DFT results

r2SCAN on r2SCAN+rVV10 geometries run on fluorinated wurtzite ZnO(10-10) (F coverage 11.9 nm⁻²), C atom (bonded to 3 H and N; one of 4 alike) of intact adsorbed SiMe2(NMe2)2, coverage = 0.75/nm2 (remark: the surface is metastable, as it has a lower form; a bond of the surface opens) finished: ground-state q_Bader(C) = 0.32 e, Bader charge on core-ionised C, counting the hole's positive charge = -0.76 e, ΔN_Bader of the adsorbate (core-hole state minus ground state, overestimates charge transfer) = 0.09, initial-state ΔBE(C 1s) range across like atoms (max − min) = 0.27 eV
r2SCAN on r2SCAN+rVV10 geometries run on Ir(111) with a quarter monolayer of O adsorbed at fcc hollows in a (2×2) pattern, C atom (bonded to H, 2 C and Ir; one of 7 alike) of intact adsorbed (1,5-cyclooctadiene)(ethylcyclopentadienyl)iridium, coverage = 0.98/nm2 (remark: the hole is probably overscreened in this small cell; a charge-transfer final state, so the main line may lie higher) finished: Bader charge on core-ionised C, counting the hole's positive charge = -1.14 e, ΔN_Bader of the adsorbate (core-hole state minus ground state, overestimates charge transfer) = 0.55
r²SCAN run on 4H-SiC (space group P63mc), Cl on C's site next to Ga on Si's site, 4H polytype, charge 0, on the Si site with 4 C at 1.89 to 1.90 Å and the C site with 4 Si at 1.88 to 1.90 Å finished: mean Bader charge on 2 C atoms at 4.0 Å from the defect centre = -2.79 e, Bader partial charge q on one carbon atom lying 4.1 Å from the defect center = -2.84 e
r²SCAN run on AlAs (aluminum arsenide), O(As)-C(As) pair, charge 0, atom: C with 4 Al at 1.94 to 2.03 Å, part of the defect finished: C Bader charge q (ground state) = -2.80 e
r2SCAN on r2SCAN+rVV10 geometries run on β-Si3N4 (0001) surface without adsorbates, C atom (in C8H12Pt; bonded to H and 2 C, and to N of the surface) of reacted Pt(MeCp)Me3 (split into C9H15Pt (on N and Si) and H (on N)), coverage = 0.67/nm2 (remark: the surface is metastable, as it has a lower form; other products may be lower) finished: ground-state q_Bader(C) = 0.38 e, Bader charge on core-ionised C, counting the hole's positive charge = -0.70 e, ΔN_Bader of the adsorbate (core-hole state minus ground state, overestimates charge transfer) = 0.65
r2SCAN on r2SCAN+rVV10 geometries run on (001) facet of monoclinic-phase HfO2, fluorinated to 7.6 bridging F per nm², C atom (bonded to H, N and C; one of 2 alike) of intact adsorbed pyridine, coverage = 0.95/nm2 (remark: one of several forms of this termination; the surface is metastable, as it has a lower form) finished: ground-state q_Bader(C) = 0.40 e, Bader charge on core-ionised C, counting the hole's positive charge = -0.72 e, ΔN_Bader of the adsorbate (core-hole state minus ground state, overestimates charge transfer) = 0.11, initial-state ΔBE(C 1s) range across like atoms (max − min) = 0.12 eV
r2SCAN on r2SCAN+rVV10 geometries run on pristine α-Al2O3(0001), C atom (bonded to O and Co, and to O of the surface) of intact adsorbed dicobalt hexacarbonyl tert-butylacetylene, coverage = 0.73/nm2 (remark: a bond of the surface opens; less sure, as electrons probably drifted into a level that the hole pulls down) finished: Bader charge on core-ionised C, counting the hole's positive charge = 0.48 e, ΔN_Bader of the adsorbate (core-hole state minus ground state, overestimates charge transfer) = 0.71
r2SCAN on r2SCAN+rVV10 geometries run on dried non-crystalline SiO2 with strained, surface-exposed Si and free OH at an areal density of 1.4 nm⁻², C atom (bonded to 3 H and C; one of 4 alike) of intact adsorbed Si(OEt)4, coverage = 0.69/nm2 (remark: one small patch, and a learned potential made the glass; the surface is metastable, as it has a lower form; at best metastable, as a reacted form is lower) finished: ground-state q_Bader(C) = 0.07 e, Bader charge on core-ionised C, counting the hole's positive charge = -1.09 e, ΔN_Bader of the adsorbate (core-hole state minus ground state, overestimates charge transfer) = 0.05, initial-state ΔBE(C 1s) range across like atoms (max − min) = 0.48 eV